DFT results

| Formula | System | Functional | Remark | Combined adsorption energy of the two reactant molecules before reaction (negative = exothermic) [eV] | Reaction energy at infinite separation of both reactants and products [eV] | Reaction energy to the adsorbed products, referenced to the separated reactants, excluding desorption [eV] | E_des(product) [eV] |
|---|---|---|---|---|---|---|---|
| silanol-terminated alpha-cristobalite SiO2 (101) surface, 4.9 OH nm⁻², all single silanols | etch step (*CH2)(*O)2SiF + HF(g) + H2O(g) → (*O)2SiF2 + *CH3 + H2O(g) (HF breaking the Si-C back bond, with H2O as the proton's relay; CH2 in place of one of the site's O neighbours), simulation cell with a 1.63 nm² cross-section parallel to the surface | ωB97M-V//r²SCAN+rVV10 with a CCSD(T) cluster correction | not checked against measurements | -1.15 | -0.52 | -1.05 | 0.53 |